Simulation summary

Task: estimate the r2SCAN on r2SCAN+rVV10 geometries result for a surface Ta atom (bonded to 5 N, and to Si of the adsorbate; 0.5 Å below the adsorbate-free surface's top heavy atom) beside intact adsorbed SiF4 on clean c-TaN(100) with a distorted structure (coverage 0.65 per nm²) (remark: the thin slab distorts; the surface is metastable, as it has a lower form; partly dissociated, with a bond stretched by over 18%).
Answer: atoms-in-molecules (AIM) charge on Ta in the ground state 1.76 e and Bader charge of Ta with the core hole (hole charge included) 1.23 e

Q: What does r²SCAN give for an extra Ta atom in amorphous Ni50Zr50 (relaxed from the largest voids, mean over sites) (remark: a learned potential made the glass)?
A: The Bader partial charge of tantalum at the transition state of the lowest-activation-energy hop is 0.05 e, the V_B(Ta) at the TS of the lowest-E_a hop is 19.7 Å^3, the magnetic moment of Ta at the easiest hop's saddle is 0 μ_B and the shortest interatomic distance to Ta at the saddle point of the minimum-barrier jump is 2.38 Å.

Task: estimate the r²SCAN result for a pair made of substitutional Ta on the Hf site and substitutional N on the O site in ordered Hf₀.₅Zr₀.₅O₂ (Pc) (polar orthorhombic phase, Hf and Zr in alternate (001) planes, charge -2, on the O site with 2 Hf at 2.13 to 2.25 Å and 2 Zr at 2.13 to 2.26 Å, atom: Ta with 1 N at 1.98 Å and 5 O at 2.06 to 2.23 Å, part of the defect).
Answer: QTAIM atomic charge of Ta in the ground state 2.24 e